Computed values

Compound & Space group & Functional & Remark & Result \\
\hline
orthorhombic Pd3AuGa2 & No. 72 & r2SCAN & - & volume 15.8 Å³/atom \\
tetragonal Eu2PdH6 & No. 139 & r2SCAN & - & net magnetic moment 1.53 μB/atom \\
orthorhombic ScPt2In2 & No. 59 & r2SCAN & metallic, and in good metals electrons carry most of the heat & electronic thermal conductivity by Wiedemann Franz at 300 K 29 W/(m K); bulk over shear modulus 3.19; longitudinal sound speed 3.92 km/s; transverse sound speed 1.85 km/s; mean sound speed 2.08 km/s; Debye temperature 227 K; minimum lattice thermal conductivity 0.57 W/(m K) \\
ilmenite zinc metastannate & - & r2SCAN & - & elastic constant (C15) -17.0 GPa \\
SrP3N6H & P21/c & r2SCAN shifted to the HSE06 gap & - & refractive index at long wavelengths 1.92; electronic permittivity 3.67; refractive index at 589 nm 1.94; birefringence at long wavelengths 0.022; birefringence at 589 nm 0.023; Abbe number 49 \\
monoclinic RbPa(BO3)2 & No. 15 & r2SCAN & - & nearest neighbours (B–O) 1.37 Å; nearest neighbours (Pa–O) 2.16 Å; nearest neighbours (Rb–O) 2.84 Å \\
ZnFeTi(PO4)3 & R3c & r2SCAN+U & - & nearest neighbours (P–O) 1.50 Å; nearest neighbours (Ti–O) 1.88 Å; nearest neighbours (Fe–O) 1.91 Å; nearest neighbours (Zn–O) 2.13 Å \\
monoclinic Y2NiIr2 & No. 15 & r2SCAN & - & electrons per atom (filled shells, Y 4d) 2.0; band centre from the Fermi level (filled shells, Y 4d) -2.65 eV; electrons per atom (filled shells, Ni 3d) 8.8; band centre from the Fermi level (filled shells, Ni 3d) -1.56 eV; electrons per atom (filled shells, Ir 5d) 8.1; band centre from the Fermi level (filled shells, Ir 5d) -2.77 eV \\